{"formula": "LiSr3AlAs2Se2", "sg": "P2/m", "xc": "an optimally tuned hybrid (PBE-based, with a spin-orbit correction)", "calculated lowest direct band gap minus fundamental band gap from the optimally tuned hybrid [eV]": 0.00}
{"formula": "hexagonal diamond Si", "sg": "P63/mmc", "xc": "r2SCAN, with faces that a learned potential relaxed and DFT didn't", "E_form of a 5 nm particle from MLFF-relaxed slabs not re-relaxed in DFT [eV/atom]": 0.270}
{"formula": "Ba2WRe2O12", "sg": "P-1", "xc": "r2SCAN", "modulus of elasticity in shear [GPa]": 11, "modulus of elasticity [GPa]": 28}
{"formula": "iron fluorosulfate", "sg": "P4/n", "case": "ion: H, by: interstitial, directions: 3", "xc": "a learned potential (on structures that it relaxed and DFT didn't)", "MLFF-predicted migration energy E_m for 3D diffusion of H_i [eV]": 0.64}
{"formula": "YAuTe2", "sg": "P3m1", "xc": "r2SCAN", "compression modulus [GPa]": 57}
{"formula": "MnTi2O6", "sg": "I4_1/amd", "xc": "r2SCAN", "crystallographic density D_x [g/cm³]": 4.13, "E_coh [eV/atom]": 6.14}
{"formula": "LiSiO(OH)3", "sg": "Pc", "case": "(11-1) face", "xc": "r2SCAN+D4", "remark": "perhaps lowered by a distortion", "surface energy per unit area [J/m^2]": 0.54}
{"formula": "SrPbAl4O2(BO3)4", "sg": "P-1", "xc": "r2SCAN", "energy relative to competing phases [meV/atom]": 81}
{"formula": "NiAlCrO4", "sg": "Imma", "xc": "r2SCAN+U", "energy relative to competing phases [meV/atom]": 32}
{"formula": "Mg5VO6", "sg": "C2/m", "case": "(131) surface", "xc": "r2SCAN+U", "IP [eV]": 2.40}
{"formula": "Sr2YW2N6", "sg": "I4/mmm", "xc": "r2SCAN", "magnetization M [μ_B/atom]": 0.00}
{"formula": "MgRhSn2", "sg": "C2/m", "case": "(010) surface", "xc": "r2SCAN", "surface energy per unit area [J/m^2]": 0.87}